## C16H14N4O4 (P-1)
r2SCAN+rVV10 results
calculated bandgap: 1.36 eV

## NdTaO4 (P21/c)
r2SCAN meta-GGA results
hole effective mass along b: 2.9 mₑ
hole effective mass along a direction 2° from [101]: 3.4 mₑ
effective hole mass mh parallel to [10−1]: 5.7 mₑ

## K3NpCl7 (Cm)
r2SCAN+U results
average Bader charge of K: 0.88 e
average Bader charge of Np: 2.40 e
average Bader charge of Cl: -0.72 e

## Sr2Mo2O5N (Pmmm)
r2SCAN+U results
magnitude of the N quadrupole coupling constant: 1.95 MHz
highest ν_NQR(N): 1.49 MHz

## Ni6AuZn5 (P2/m)
r2SCAN meta-GGA results
plasma frequency: 5.19 eV
Fermi-surface rms average of vF: 6.17 ×10⁵ m/s
interconnect figure of merit ρλ: 11.7 ×10⁻¹⁶ Ω m²
smallest intraband plasma frequency: 4.45 eV
plasma frequency along the direction where it is highest: 6.40 eV
resistivity scaling figure of merit ρλ for the best axis: 7.89 ×10⁻¹⁶ Ω m²

## VRuIr6 (P4/mmm)
r2SCAN meta-GGA results
formation energy: -0.25 eV/atom

## Y6Pd2Ga (Immm)
r2SCAN meta-GGA results
ε1 at 633 nm: -3.2
optical dielectric constant (imaginary part, 633 nm): 17

## CsKSiSe3 (C2/m)
r2SCAN+rVV10 results
hole effective mass along a direction 13° from [101]: 2.9 mₑ
hole effective mass along b: 3.2 mₑ
hole effective mass along a direction 9° from [10−1]: 4.6 mₑ